Computed values

With HSE06 on r2SCAN+rVV10 geometries, we obtain for a 6-layer stack of BN in Ab Bc Ca Ab Bc Ab stacking (sites lettered from the bottom, anions in capitals) (remark: not checked against measurements) a share of the valence band maximum on layer 6 from the bottom of 0.00 %, a conduction band minimum relative to the vacuum above (at M) of -1.016 eV, a share of the conduction band minimum on layer 1 from the bottom of 1 %, a share of the conduction band minimum on layer 2 from the bottom of 6 %, a share of the conduction band minimum on layer 3 from the bottom of 18 % and a share of the conduction band minimum on layer 4 from the bottom of 30 %.